{"compound": "C4 Cr4 U1", "space_group": "I4/m", "system": "temperature: 1600", "method": "PET-OMat", "mean linear thermal expansion coefficient from 300 to 1600 K by molecular dynamics with a universal interatomic potential [10⁻⁶/K]": 8.6, "thermal expansion anisotropy (max − min over the cell axes) from 300 K to 1600 K in MD with a universal interatomic potential [10⁻⁶/K]": 11.6}
{"compound": "Li5 Mn4 O10", "space_group": "P1", "system": "temperature: 1600", "method": "PET-OMat", "mean linear thermal expansion coefficient from 300 to 1600 K by molecular dynamics with a universal interatomic potential [10⁻⁶/K]": 24.7}